Calculated properties

compound, space group, theory, result
tetragonal NbNi2, I4/mmm, r2SCAN, shortest Ni–Ni bond length 2.58 Å; minimum niobium–nickel bond distance d_min 2.59 Å
monoclinic KSrCuI4, P21/m, r²SCAN+rVV10, minimum copper–iodine bond distance d_min 2.59 Å; minimum strontium–iodine bond distance d_min 3.24 Å; minimum potassium–iodine bond distance d_min 3.44 Å
hexagonal Nb2Cr3Ru, P63/mmc, r2SCAN, shortest Cr–Cr bond length 2.37 Å; minimum chromium–ruthenium bond distance d_min 2.54 Å; minimum niobium–ruthenium bond distance d_min 2.89 Å
tetragonal Pt5Ag, P4/mmm, r2SCAN, shortest Ag–Ag bond length 2.78 Å; shortest Pt–Pt bond length 2.78 Å